When holes in Sr3GeO [Imma] is calculated with HSE06+SOC, the Seebeck coefficient (1e+18 cm⁻³ doping, 600 K) is 463 μV/K, the Seebeck coefficient (1e+19 cm⁻³ doping, 600 K) is 281 μV/K, the Seebeck coefficient (1e+20 cm⁻³ doping, 600 K) is 137 μV/K and the Seebeck coefficient (1e+21 cm⁻³ doping, 600 K) is 51 μV/K.

We ran r2SCAN+SOC on holes in yttrium indium fluoride YInF6 [Fm-3m, No. 225] and found that its Seebeck coefficient (1e+18 cm⁻³ doping, 600 K) is 882 μV/K, its Seebeck coefficient (1e+19 cm⁻³ doping, 600 K) is 683 μV/K, its Seebeck coefficient (1e+20 cm⁻³ doping, 600 K) is 485 μV/K and its Seebeck coefficient (1e+21 cm⁻³ doping, 600 K) is 286 μV/K.

When holes in NiAs-type BaO [P63/mmc] is calculated with HSE06+SOC, the Seebeck coefficient (1e+18 cm⁻³ doping, 600 K) is 799 μV/K, the Seebeck coefficient (1e+19 cm⁻³ doping, 600 K) is 601 μV/K, the Seebeck coefficient (1e+20 cm⁻³ doping, 600 K) is 404 μV/K and the Seebeck coefficient (1e+21 cm⁻³ doping, 600 K) is 220 μV/K.

When electrons in C6H8Cl2N2O2Zn [Pc] is calculated with r2SCAN+SOC (remark: The electrons are so heavy that they may hop rather than move in bands, which the calculation assumes), the Seebeck coefficient (1e+18 cm⁻³ doping, 600 K) is -758 μV/K, the Seebeck coefficient (1e+19 cm⁻³ doping, 600 K) is -560 μV/K, the Seebeck coefficient (1e+20 cm⁻³ doping, 600 K) is -361 μV/K and the Seebeck coefficient (1e+21 cm⁻³ doping, 600 K) is -157 μV/K.